| Crystal | Symmetry | Case | Functional | Lowest zone-center optical phonon frequency (negative if imaginary) [cm⁻¹] |
|---|---|---|---|---|
| orthorhombic Ti3WPd2 | Cmmm, no. 65 | at 1.5 GPa | GGA-PBEsol | 102.4 |